DFT results

Calculations on a neutral missing zinc atom (VZn) in CuZn2GaTe4 in I-42m with r2SCAN+rVV10 yield a total magnetic moment difference (cell with one vacancy minus perfect cell) of 0.00 Bohr magnetons.
Calculations on a neutral missing cadmium atom (VCd) in Cd4Te2SeS in I-42m with r2SCAN+rVV10 yield a total magnetic moment difference (cell with one vacancy minus perfect cell) of 0.00 Bohr magnetons.